Task: estimate the PET-OMat-S (machine-learned potential) result for rock-salt PbTe (space group Fm-3m).
Answer: aggregate compressional wave velocity V_P 2.788 km/s, S-wave velocity of the polycrystalline material 1.502 km/s and Debye temperature (elastic) 151.9 K
Experimentally, it has a longitudinal speed of sound of 2900 m/s (NaCl type), a transverse speed of sound of 1610 m/s, or 1.61 km/s (300 K, ultrasonic pulse-echo) and a Debye temperature of 129 K (from fit of thermal expansion V(T), neutron powder diffraction).

Task: estimate the PBE result for ordered KBr0.25Cl0.75 (space group Im-3m).
Answer: aggregate compressional wave velocity V_P 3.593 km/s, S-wave velocity of the polycrystalline material 1.958 km/s and Debye temperature (elastic) 210.3 K